DFT results

compound, space group, method, result
MgSn3O7, P-1, HSE06, theoretical Eg^dir 3.42 eV; theoretical band gap with SOC 3.34 eV; theoretical density 6.29 g/cm3; energy relative to the most stable decomposition products 40 meV atom⁻¹
LiBiF6, R-3, HSE06+D3, theoretical Eg^dir 4.87 eV; theoretical band gap with SOC 4.88 eV; theoretical density 5.47 g/cm3; energy relative to the most stable decomposition products 52 meV atom⁻¹
Ra(NO3)2, Pa-3, HSE06, theoretical Eg^dir 5.66 eV
CaGa2SiAs4, I-42m, HSE06, theoretical Eg^dir 0.74 eV; theoretical band gap with SOC 0.69 eV